Simulation summary

## PdZr2AsTe2 in R3m
r²SCAN results
density: 7.07 g/cm³
cohesive energy: 4.69 eV/atom
states at Fermi level: 0.435 per eV per atom

## ordered Hf₀.₅Ti₀.₅C in R3̄m, #166
r²SCAN results
density: 9.17 g/cm³
energy above competing phases: 47 meV/atom
cohesive energy: 7.55 eV/atom
states at Fermi level: 0.12 per eV per atom

## Na₄Mo₃As₃H in P6₃/m, #176
r2SCAN+rVV10 results
volume: 19 Å³ per atom

## Na2GeSe3 in Cmc21, (100) surface
r2SCAN+rVV10 results
surface energy: 0.2 J/m²

## Gd₇Cu₁₅AuTaO₃₂ in P1, #1
r2SCAN+U results
formation energy: -1.9 eV per atom

## ZnTi₄Se₈I in R3m, #160
r2SCAN+rVV10 results
shear modulus: 9 GPa
Young's modulus: 24 GPa

## ZnS (zinc sulphide) in P6₄22, #181
PBEsol results
theoretical band gap: 1.6 eV
measured: ZnS (sphalerite, F-43m): band gap = 3.6 eV

## Sc₂Cu₂Ag in I4/mmm, #139, (112) surface
r²SCAN results
work function: 3.3 eV